DFT results

Compound	Case	Method	Remark	Result
amorphous In-Ga-Zn oxide (In:Ga:Zn = 2:1:3)	O atom (neighbours Ga at 1.91 Å (which has 4 O), Zn at 2.02 Å (4 O), Zn at 2.07 Å (4 O), In at 2.21 Å (6 O)), defect-free, quenched sample 3	r²SCAN ΔSCF	not checked against measurements; a learned potential made the glass	O 1s XPS binding energy shift vs. the mean over O atoms in the defect-free film 0.17 eV
Ru-for-Ni substitution at the Σ11 (113)[1-10] symmetric tilt grain boundary in cubic fluorite-type NiSi2	solute at its minimum-energy site, area per solute 0.72 nm²	r2SCAN	-	nearest Si neighbor distance of the Ru solute 2.42 Å; Bader charge on the Ru solute atom -1.17 e; Voronoi volume of the Ru solute 13.2 Å³